Simulation summary

HSE06 ΔSCF on r2SCAN geometries predicts that a Ga atom (neighbours O at 1.82, 1.83, 1.84 and 1.93 Å; nearest metal Ga at 3.05 Å; 2.35 Å from the defect) at an O vacancy (charge +2; the missing O was bonded to 2 Ga and 1 Zn; nearest metals Ga at 1.6 Å, Ga at 2.4 Å, Zn at 2.8 Å, Ga at 3.4 Å and Ga at 3.6 Å) in amorphous oxide of Ga and Zn in the atomic ratio 5:1 (remark: not checked against measurements; a learned potential made the glass; without the cell's charged background, about 0.2 eV higher per unit of positive charge) has a Ga 2p core-level binding energy shift relative to the Ga average in the defect-free film of 0.27 eV. LAK ΔSCF on r2SCAN geometries gives a Ga atom (neighbours O at 1.88, 1.90 and 1.90 Å; H at 1.53 Å; nearest metal Ga at 3.06 Å; 1.53 Å from the defect) at interstitial H (charge -1; as H on metal; nearest metals Ga at 1.5 Å, Ga at 2.4 Å, Ga at 2.8 Å, Ga at 3.1 Å and Ga at 3.3 Å) in a-In–Ga–Zn–O with cation ratio In:Ga:Zn = 2:3:1 (remark: not checked against measurements; a learned potential made the glass; usually not the lowest form at this charge; includes a lasting rearrangement of the glass; without the cell's charged background, about 0.2 eV higher per unit of positive charge) a Ga 2p core-level binding energy shift relative to the Ga average in the defect-free film of -0.05 eV. HSE06 ΔSCF on r2SCAN geometries gives a Ga atom (with a share of the trapped electrons; neighbours O at 1.86, 1.88 and 1.96 Å; nearest metal Ga at 2.46 Å; 1.48 Å from the defect) at an O vacancy (charge 0; the missing O was bonded to 3 Ga; nearest metals Ga at 1.5 Å, Ga at 1.9 Å, Ga at 2.2 Å, Ga at 3.1 Å and Zn at 3.4 Å) in amorphous oxide of Ga and Zn in the atomic ratio 2:1 (remark: not checked against measurements; a learned potential made the glass; includes a lasting rearrangement of the glass) a Ga 2p core-level binding energy shift relative to the Ga average in the defect-free film of -0.43 eV.